First-principles data

Compound, Case, Method, Remark, Result
O-vacancy defect near the interface between Al2O3 and Al0.25Ga0.75N(0001), "interface 1: amorphous Al2O3 on the (0001) Ga-terminated face of Al0.25Ga0.75N, site 1.1 Å into the Al2O3, bonded to 2 Al + 1 Ga", TASK, one site in one model; a metastable level in HSE06; the same calculation in HSE06 missed its lab check, "ε(+1/0) − E_VBM, Al0.25Ga0.75N 2.09 eV"
twofold-coordinated N with a dangling bond (bonded to two Si) near Si3N4/Al0.25Ga0.75N interfaces on polar Al0.25Ga0.75N faces, "Si3N4/Al0.25Ga0.75N interface #2 (N-polar, (000-1)), 3.4 Å on the amorphous Si3N4 side", HISS, one site in one model; the same calculation in HSE06 missed its lab check, "ε(0/-1) − E_VBM, Al0.25Ga0.75N 2.38 eV"